First-principles data

Calculations on one impact of a neutral 15 eV Ar atom on bare a-InGaZnO4 (incident along the normal, on a line that passes 0.86 Å from O 2.0 Å below the top and 1.02 Å from Zn 2.0 Å below the top, slab at 0 K) with r2SCAN molecular dynamics (remark: not checked against measurements; one trajectory, not a mean; a learned potential made the glass) yield a number of substrate bonds left broken of 0.00.